Compound & Symmetry & Functional & Result \\
\hline
Ni2Co & Pnma & r²SCAN & site moments (Co) 2.01 μB \\
C6H8FeN10O2S2 & C2/c & r2SCAN+rVV10 & site moments (Fe) 3.63 μB \\
PuU3K4S8 & R-3m & r2SCAN+rVV10 & site moments (U) 2.48 μB; site moments (Pu) 4.91 μB \\
Co2PbKCl8 & R-3 & r2SCAN+U+rVV10 & site moments (Pb) 0.06 μB; site moments (Co) 2.61 μB \\